Simulation summary

| Formula | Symmetry | System | Theory | Result |
|---|---|---|---|---|
| Al2 Pt1 | Fm3̄m, #225 | vanadium diffusing by the vacancy mechanism, replacing aluminum, with an aluminum-site vacancy as its partner | DFT (r2SCAN) | vanadium Bader net charge in the minimum-energy state 1.18 e; magnetic moment of V in the lowest-energy state 1.98 μ_B; defect relaxation volume in the ground state -5.2 Å^3; d_min(V-Pt) in the lowest-energy configuration 2.54 Å; d_min(V-Al) in the lowest-energy configuration 2.92 Å |
| N1 Ta1 | P6̄2m, #189 | vanadium diffusing by the vacancy mechanism, replacing tantalum, with a tantalum-site vacancy as its partner | DFT (r2SCAN) | Bader atomic charge of vanadium in the transition-state configuration 1.55 e; V magnetic moment at the saddle point 0.4 μ_B; V_rel (saddle point) -4.2 Å^3; d_min(V-N) at the TS 2.09 Å |
| Al1 Sc1 | Pm3̄m, #221 | vanadium diffusing by the vacancy mechanism, replacing aluminum, with an aluminum-site vacancy as its partner | DFT (r2SCAN) | Bader atomic charge of vanadium in the transition-state configuration -0.65 e; V magnetic moment at the saddle point 2.48 μ_B; V_rel (saddle point) 9.7 Å^3; d_min(V-Sc) at the TS 2.89 Å; d_min(V-Al) at the TS 3.10 Å |
| Ni1 Si1 | Pnma, #62 | substitutional vanadium on the Si site | DFT (r2SCAN) | q_Bader(V) 1.12 e; V site moment, m(V) 1.81 μ_B; relaxation volume 2.4 Å^3; nearest V–Ni separation 2.35 Å; nearest V–Si separation 2.65 Å |